Calculated properties

Within DFT-r2SCAN, dhcp aluminum ((0001)-plane biaxial strain: +1%) is found to have a DOS within ~0.2 eV of EF of 0.369 states/eV per atom, a Fermi velocity averaged over the Fermi surface of 13.69 10⁵ m/s, a strain energy of 2.117 meV atom⁻¹ and an average of the two in-plane principal stresses (tension taken as positive) of 1.969 GPa.